Calculated properties

Crystal, Space group, System, Functional, Volume [Å³ per atom]
monoclinic BaMo₂O₇, "P2₁/c, monoclinic", without spin polarization, DFT (r2SCAN), 13.7
K3BSe3, P21/m, -, r2SCAN+rVV10, 29.0
Cd2TeSe, I-42d, -, r2SCAN+rVV10, 31.4
triclinic Ag₃InGeO₅, "P-1, triclinic", -, DFT (r2SCAN), 13.4
tetragonal YFe₁₀Ge₂, "I4/mmm, tetragonal", -, DFT (r2SCAN), 13.6
monoclinic Li₆Mn₂ON₂S, "Pc, monoclinic", -, DFT (r2SCAN), 11.4
Cr2WO7, Cm, -, DFT (r2SCAN), 11.9
tetragonal Ti₂Zn₃Sn, "I4₁md, tetragonal", -, DFT (r2SCAN), 16.2
trigonal Y₂HfH₇, "P-3m1, trigonal", -, DFT (r2SCAN), 9.4
monoclinic CuAu₂GeP₂, "P2₁/c, monoclinic", -, r2SCAN+rVV10, 18.0
TiRu2O6, P42/mnm, -, r2SCAN+U, 10.6
monoclinic Ag₃PdGaO₄, "C2/m, monoclinic", -, DFT (r2SCAN), 13.2
rhombohedral ScInSe₃, "R-3m, rhombohedral", -, r2SCAN+rVV10, 27.0
BaMnCu2Ge, P4/nmm, -, DFT (r2SCAN), 20.3
rhombohedral MgGa₂As₂, "R-3m, rhombohedral", -, r2SCAN+rVV10, 21.0
monoclinic Cu₂MoTe₅, "P2, monoclinic", -, r2SCAN+rVV10, 30.1
cubic La₃AgO₅, "I4₁32, cubic", -, DFT (r2SCAN), 19.1
orthorhombic Li₃FeN₂, "Ibam, orthorhombic", -, DFT (r2SCAN), 9.2
hexagonal WNiB, "P-62m, hexagonal", -, DFT (r2SCAN), 10.3
tetragonal CrAg, "P4/nmm, tetragonal", -, DFT (r2SCAN), 15.3
rhombohedral SrYMnFeO₆, "R3, rhombohedral", -, r2SCAN+U, 11.3
BeAl2GeO6, Pnma, no spin, hybrid DFT (HSE06), 8.4
trigonal ScTi₄P₅, "P-3m1, trigonal", -, r2SCAN+rVV10, 16.0
triclinic Cu₂Ga₂O₅, "P-1, triclinic", -, DFT (r2SCAN), 10.4